Within r2SCAN+rVV10, a Hf atom (in BCl3HHfO2; bonded to 2 O and 3 Cl, and to O of the surface) of the adsorbed product of the step B-O-H* + HfCl4 → B-O-HfCl3* + HCl (earlier: BCl3 binds at O-H and loses Cl as HCl, then H2O replaces the grafted group's Cl with OH, releasing HCl (twice)) on α-cristobalite SiO2(101) with 4.9 single silanols per nm² (coverage 0.61 per nm²) (remark: the product may have lower forms) is found to have a distance from Hf to its nearest bonded O neighbour of 2.05 angstrom, a largest bond length d(Hf–O) of 2.33 angstrom, a distance from Hf to its nearest bonded Cl neighbour of 2.32 angstrom, a largest bond length d(Hf–Cl) of 2.40 angstrom, a Hf(adsorbate)-O(surface) bond distance of 2.35 angstrom and a z coordinate relative to the highest non-hydrogen atom of the slab without adsorbate of 2.2 angstrom.

A surface Hf atom (bonded to 6 O, and to N of the adsorbate; 1.8 Å below the adsorbate-free surface's top heavy atom; one of 2 alike) beside the adsorbed product of the step O-H* + Zr(NMe2)4 → O-Zr(NMe2)3* + HNMe2 on hydroxylated monoclinic HfO2(-111) surface (2.3 terminal OH/nm², 2.3 bridging OH/nm²) (surface concentration Γ = 0.76 nm⁻²) was studied in r2SCAN+rVV10 (remark: the product may have lower forms), where its distance from Hf to its nearest bonded O neighbour equals 2.09 angstrom, its largest bond length d(Hf–O) equals 2.28 angstrom and its Hf(surface)-N(adsorbate) bond distance equals 2.35 angstrom.